Task: estimate the HSE06 + spin-orbit coupling result for electrons as charge carriers in MoZnSr2O6 [Fm-3m].
Answer: S at carrier concentration 1e+18 cm⁻³ and T = 300 K -674 μV K⁻¹, S at carrier concentration 1e+19 cm⁻³ and T = 300 K -476 μV K⁻¹, S at carrier concentration 1e+20 cm⁻³ and T = 300 K -282 μV K⁻¹ and S at carrier concentration 1e+21 cm⁻³ and T = 300 K -114 μV K⁻¹

Q: What does r2SCAN + spin-orbit coupling give for mobile holes (h⁺) in SbP3O9 [Cc] (remark: The holes are so heavy that they may hop rather than move in bands, which the calculation assumes)?
A: The S at carrier concentration 1e+18 cm⁻³ and T = 300 K is 746 μV K⁻¹, the S at carrier concentration 1e+19 cm⁻³ and T = 300 K is 547 μV K⁻¹, the S at carrier concentration 1e+20 cm⁻³ and T = 300 K is 349 μV K⁻¹ and the S at carrier concentration 1e+21 cm⁻³ and T = 300 K is 149 μV K⁻¹.